An interstitial Rh atom in hexagonal gallium nitride (charge 0, spin 1/2, about C1 symmetry, nucleus: Rh with 3 N at 1.92 to 2.29 Å and 5 Ga at 2.21 to 2.62 Å, part of the defect and with the most spin) was studied in r²SCAN on HSE06 geometries (remark: transition-metal guests' couplings missed their lab check; the orbital term is left out, and may be large), where its Fermi contact hyperfine coupling of ¹⁰³Rh equals 45.9 MHz and its anisotropic ¹⁰³Rh hyperfine constant b (A∥ = a + 2b) equals 17.5 MHz.